monolayer PtS2 on a polar monolayer of α-In2Se3-type Al2Te3, 2×2 on √3×√3 cells, rotated by 30°, the polar layer strained to fit, the polar layer's dipole away from PtS2, which lies on its sixfold side by optB86b-vdW (remark: not checked against measurements) -> conduction-band offset (CBO) of PtS2 with respect to the polar layer 0.296 eV, PtS2 CBM referenced to the vacuum level on the polar-layer side -3.256 eV
PtS2 monolayer on a polar CuBiP2S6 monolayer, √3×√3 on 1×1 cells, rotated by 30°, the polar layer strained to fit, the polar layer's dipole towards PtS2, which lies on its side with the Cu by HSE06 on r2SCAN+rVV10 geometries (remark: not checked against measurements) -> conduction-band offset (CBO) of PtS2 with respect to the polar layer -0.928 eV, PtS2 CBM referenced to the vacuum level on the polar-layer side -4.574 eV
single sheet of AlSe in the GaSe structure type on a polar single sheet of Ga2Se3 in the α-In2Se3 structure type, 1×1 on 1×1 cells, the polar layer strained to fit, the polar layer's dipole away from GaSe-type AlSe, which lies on its sixfold side by rev-vdW-DF2 with spin-orbit coupling (remark: not checked against measurements) -> conduction band offset (GaSe-type AlSe's edge minus the polar layer's) 0.948 eV, conduction band edge of GaSe-type AlSe relative to the vacuum below the polar layer -2.992 eV